Calculated properties

1. HfZrS2Te2 [P2/m], sheet, 1 layer: HSEsol E_vac − E_F 5.06 eV
2. PdNi2 [Immm, no. 71], (100) surface plane, t_film = 6.5 Å: PBEsol E_vac − E_F 4.66 eV
3. PtSi, slab model of the (100) surface, approximately 8 Å thick: PBEsol E_vac − E_F 5.02 eV
4. Y6In5Ga [Cmmm, no. 65], (100) surface plane, t_film = 7.8 Å: HSE06 E_vac − E_F 3.76 eV
5. K2AuCoO4 [Amm2, no. 38], (010) surface plane, t_film = 6.6 Å: PBEsol E_vac − E_F 3.22 eV
6. TiNbAu [P4/nmm, no. 129], (001) surface plane, t_film = 9.2 Å: LDA E_vac − E_F 4.70 eV
7. MnRuNiGa [F-43m, no. 216], (110) surface plane, t_film = 8.3 Å: PBEsol E_vac − E_F 4.74 eV
8. ScTi3 [Cmcm, no. 63], (001) surface plane, t_film = 7.0 Å: PBEsol E_vac − E_F 4.12 eV
9. LaScPt2Ge2 [P-3m1, no. 164], (11-20) surface plane, t_film = 8.7 Å: WC E_vac − E_F 3.86 eV
10. AuSn2Sb [R-3m, no. 166], (11-20) surface plane, t_film = 8.4 Å: r2SCAN+SOC E_vac − E_F 4.47 eV
11. BaCoSi2 [Pmmn], (100) surface, 9.7 Å film: HSE06 E_vac − E_F 2.97 eV
12. V2CS [R-3m], (11-20) surface, 4.6 Å film: r²SCAN E_vac − E_F 4.21 eV